DFT results

formula  system  functional  remark  core-level Zr 3d5/2 binding energy (from the vacuum level of the adsorbate-free surface, calibrated to one measured line) [eV]
hydroxylated (-111) face of monoclinic-phase ZrO2 bearing 4.5 bridging OH groups per square nanometer  surface Zr atom (bonded to 6 O, and to O of the adsorbate; 1.8 Å below the adsorbate-free surface's top heavy atom) beside reacted MeSO3H (split into CH3O3S (on Zr) and H (on O)), surface coverage 0.75 nm⁻²  HSE06 ΔSCF on r²SCAN+rVV10 geometries  its lab check passed, but had no case like this; its calibration, in a metal, may not carry over; other products may be lower; less sure for a transition metal in a compound  186.31